1. RbCdBr3 (rubidium cadmium bromide) (I4/mcm): r2SCAN+rVV10 net spin moment 0.00 Bohr magnetons per atom
2. Cd2PI (P-4m2): r2SCAN+rVV10 net spin moment 0.00 Bohr magnetons per atom
3. NiAs-type TiTe (P63/mmc): r2SCAN+rVV10 (remark: the magnetic order is undecided) net spin moment 0.04 Bohr magnetons per atom
4. Hg3Mg4P2 (P-3m1): PBEsol net spin moment 0.00 Bohr magnetons per atom
5. KSbI4 (C2/m): HSE06+D3 net spin moment 0.00 Bohr magnetons per atom
6. Pt2BaRa3 (P3m1): r2SCAN net spin moment 0.00 Bohr magnetons per atom
7. WTiK2O6 (R3m): r2SCAN net spin moment 0.00 Bohr magnetons per atom
8. AuRbH4 (I4/mcm): PBEsol net spin moment 0.00 Bohr magnetons per atom
9. SnThCl8 (C2): r2SCAN+rVV10 net spin moment 0.00 Bohr magnetons per atom
10. Sc2Ti3CN4 (R-3m): r2SCAN net spin moment 0.00 Bohr magnetons per atom
11. TiNbO5H (Pnma): r2SCAN net spin moment 0.00 Bohr magnetons per atom
12. CuBr2 (copper(II) bromide) (C2/m): r2SCAN+rVV10 net spin moment 0.00 Bohr magnetons per atom
13. hexagonal La(OH)3 (P63/m): HSE06 net spin moment 0.00 Bohr magnetons per atom
14. full-Heusler TlNa2Sb: HSE06 net spin moment 0.00 Bohr magnetons per atom
15. Nb2SrBaO6 (P4/mmm): r2SCAN net spin moment 0.00 Bohr magnetons per atom
16. RhAgCs2F6 (Fm-3m): r2SCAN+rVV10 net spin moment 0.00 Bohr magnetons per atom
17. PaBaP2 (R-3m): PBEsol net spin moment 0.00 Bohr magnetons per atom
18. B-tantalum pentoxide: r2SCAN net spin moment 0.00 Bohr magnetons per atom
19. SnHgNa (P6_3/mmc): r2SCAN+rVV10 net spin moment 0.00 Bohr magnetons per atom
20. Ca3Sc2Si3O12 (Ia-3d): r2SCAN net spin moment 0.00 Bohr magnetons per atom
21. Cs4HgTeF4 (P3m1): rev-vdW-DF2 net spin moment 0.00 Bohr magnetons per atom
22. BaCd2 (Fd-3m): r2SCAN+rVV10 net spin moment 0.00 Bohr magnetons per atom
23. HgW2AsS3 (P-6m2): r2SCAN net spin moment 0.00 Bohr magnetons per atom
24. ZrCs2SeCl4 (Cmcm): r2SCAN net spin moment 0.00 Bohr magnetons per atom